Calculated properties

When Ru diffusion along the Σ5 (310)[001] symmetric tilt grain boundary in fcc Rh is calculated with RPBE (remark: the same calculation in r2SCAN missed its lab check), the migration barrier of the pair of substitutional Ru and a vacancy on Rh sites (along [001]) is 0.92 eV, the migration barrier of the pair of substitutional Ru and a vacancy on Rh sites (along [1-30]) is 1.01 eV and the migration barrier of the Ru interstitial or interstitialcy (along [001]) is 0.32 eV.